DFT results

According to ωB97M-V/SMD//B3LYP-D4, the first transition state in the aqueous cleavage of the P-O bond of PO(OH)2-OPO(OH)2 (a cluster model of phosphosilicate glass) by acid hydrolysis with H3O⁺ (3 further explicit waters, etchant at 1 mol/L, associative path; at this point: P-O forms and H transfer) has a Wiberg bond index (WBI) for the P-O bond to the departing group of 0.68, an IAO partial charge of the central P of 2.27 e, a charge of the departing O atom in the intrinsic atomic orbital basis of -0.94 e and a Wiberg index for the partially formed P-O bond of 0.26. At the ωB97M-V/SMD//B3LYP-D4 level, the second intermediate in the aqueous cleavage of the P-O bond of PO(OH)2-OPO(OH)2 (a cluster model of phosphosilicate glass) by HF (3 further explicit waters, etchant at 1 mol/L, associative path; at this point: adduct) shows a Wiberg bond index (WBI) for the P-O bond to the departing group of 0.50, an IAO partial charge of the central P of 2.28 e, a charge of the departing O atom in the intrinsic atomic orbital basis of -0.98 e and a Wiberg bond index of the newly formed P–F bond of 0.53. At the ωB97M-V/SMD//B3LYP-D4 level, the transition state in the aqueous cleavage of the P-O bond of PO(OH)2-OPO(OH)2 (a cluster model of phosphosilicate glass) by water (3 further explicit waters, in pure water, direct path with no adduct; at this point: P-O forms, P-O breaks and 3 H transfers) shows a Wiberg bond index (WBI) for the P-O bond to the departing group of 0.45, an IAO partial charge of the central P of 2.20 e, a charge of the departing O atom in the intrinsic atomic orbital basis of -0.99 e and a Wiberg index for the partially formed P-O bond of 0.50. According to ωB97M-V/SMD//B3LYP-D4, the second transition state in the aqueous cleavage of the P-O bond of PO(OH)2-OPO(OH)2 (a cluster model of phosphosilicate glass) by acid hydrolysis with H3O⁺ (3 further explicit waters, etchant at 1 mol/L, associative path; at this point: P-O breaks and 3 H transfers) has a Wiberg bond index (WBI) for the P-O bond to the departing group of 0.27, an IAO partial charge of the central P of 2.26 e and a charge of the departing O atom in the intrinsic atomic orbital basis of -1.03 e.